First-principles data

amorphous InGaZnO4 of low density (5.24 g/cm³), In atom (bonded to 4 O; to 5 O without the defect; 3.16 Å from the defect) at an O vacancy (charge +2; the missing O was bonded to 3 In and 1 Zn; nearest metals In at 2.4 Å, In at 2.6 Å, Zn at 2.8 Å, In at 3.2 Å and Zn at 3.3 Å) by LAK on r2SCAN geometries (remark: such values missed their lab check, which had only other elements; a learned potential made the glass; includes a lasting rearrangement of the glass) => quadrupole coupling C_Q of ¹¹⁵In 202 MHz
amorphous In2O3, In atom (bonded to 6 O at 2.10 to 2.25 Å), defect-free, quenched sample 4 by HSE06 on r2SCAN geometries (remark: such values missed their lab check, which had only other elements; a learned potential made the glass) => quadrupole coupling C_Q of ¹¹⁵In 129 MHz